MnFeNi6 (space group #65) (+3% biaxial (001) strain at constant perpendicular cell length) was studied in r²SCAN+rVV10, where its DOS within ~0.4 eV of EF equals 0.516 states/eV per atom, its spin polarisation of the electronic states near the Fermi level equals -41.20 % and its largest on-site spin moment equals 3.609 μ_B.

Within DFT-PBEsol, ZrHfH2 (space group Pmm2) is found to have a DOS within ~0.4 eV of EF of 0.518 states/eV per atom.

W6ZnSiSe6 (space group #174) (P = 9 GPa) was studied in revPBE, where its DOS within ~0.4 eV of EF equals 0.297 states/eV per atom.

Within DFT-r2SCAN, HfZr3Ti2N6 (space group Amm2) (+3% biaxial strain in the (001) plane, other dimensions held) is found to have a DOS within ~0.4 eV of EF of 0.391 states/eV per atom, a strain energy of 38.46 meV atom⁻¹ and a mean biaxial stress (tension positive) of 17.24 GPa.

Within DFT-PBEsol, Ga2NAs (space group #8) (fixed Ga2NP cell) is found to have a DOS within ~0.4 eV of EF of 0.055 states/eV per atom.

Within DFT (LDA), TaW3 (space group #166) is found to have a DOS within ~0.4 eV of EF of 1.048 states/eV per atom.

In6SbBi5 (space group Pmm2) (+2% biaxial strain in the (001) plane) was studied in WC (remark: doubtful), where its DOS within ~0.4 eV of EF equals 0.344 states/eV per atom.

Within DFT (LDA), Na4Cr4PAs3 (space group Pmm2) is found to have a DOS within ~0.4 eV of EF of 0.527 states/eV per atom, a spin polarisation of the electronic states near the Fermi level of -15.86 % and a largest on-site spin moment of 2.303 μ_B.